compound & functional & remark & result \\
\hline
amorphous Si$_{0.73}$Al$_{0.27}$O$_{0.54}$N$_{0.88}$ & r²SCAN with HSE06's shift & a learned potential made the glass & calculated Tauc gap 4.71 eV; refractive index at 633 nm 1.852 \\
amorphous ZrO$_{2}$–HfO$_{2}$–TiO$_{2}$ (52 mol% ZrO$_{2}$, 28 mol% HfO$_{2}$, 20 mol% TiO$_{2}$) & r²SCAN with HSE06's shift & a learned potential made the glass & calculated Tauc gap 4.27 eV; refractive index at 633 nm 2.207 \\
amorphous Al$_{0.37}$Hf$_{0.32}$Zr$_{0.31}$O$_{1.15}$N$_{0.45}$ & r²SCAN with HSE06's shift & a learned potential made the glass & calculated Tauc gap 3.76 eV; refractive index at 633 nm 2.191 \\
amorphous Al$_{2}$O$_{3}$–TiO$_{2}$ (37 mol% Al$_{2}$O$_{3}$, 63 mol% TiO$_{2}$) & r²SCAN with HSE06's shift & a learned potential made the glass & calculated Tauc gap 4.23 eV; refractive index at 633 nm 2.043 \\
amorphous La$_{2}$O$_{3}$–Al$_{2}$O$_{3}$–SiO$_{2}$ (65.1 mol% La$_{2}$O$_{3}$, 18.3 mol% Al$_{2}$O$_{3}$, 16.5 mol% SiO$_{2}$) & r²SCAN with HSE06's shift & a learned potential made the glass & calculated Tauc gap 5.42 eV; refractive index at 633 nm 1.963 \\
amorphous Ge$_{30}$Te$_{34}$S$_{36}$ (at.%) & r²SCAN with HSE06's shift & a learned potential made the glass; this method failed a lab check: Tauc gap, between like materials & calculated Tauc gap 0.817 eV \\
amorphous ZrO$_{2}$–SiO$_{2}$–HfO$_{2}$ (44 mol% ZrO$_{2}$, 29 mol% SiO$_{2}$, 27 mol% HfO$_{2}$) & r²SCAN with HSE06's shift & a learned potential made the glass & calculated Tauc gap 5.44 eV; refractive index at 633 nm 1.967 \\
amorphous Ge$_{50}$Se$_{40}$Si$_{10}$ & r²SCAN with HSE06's shift & a learned potential made the glass; this method failed a lab check: Tauc gap, between like materials & calculated Tauc gap 0.764 eV \\
amorphous La32Zr7Te61 oxide & r²SCAN with HSE06's shift & a learned potential made the glass & calculated Tauc gap 3.83 eV; refractive index at 633 nm 2.088 \\
amorphous Ge26Sb12Se43S19 & r²SCAN with HSE06's shift & a learned potential made the glass; this method failed a lab check: Tauc gap, between like materials & calculated Tauc gap 1.63 eV \\
amorphous SrO–Ta$_{2}$O$_{5}$ (66.7 mol% SrO, 33.3 mol% Ta$_{2}$O$_{5}$) & r²SCAN with HSE06's shift & a learned potential made the glass & calculated Tauc gap 5.23 eV; refractive index at 633 nm 1.897 \\
amorphous Si$_{0.64}$Ca$_{0.36}$O$_{0.53}$N$_{0.74}$ & r²SCAN with HSE06's shift & a learned potential made the glass & calculated Tauc gap 4.72 eV; refractive index at 633 nm 1.876 \\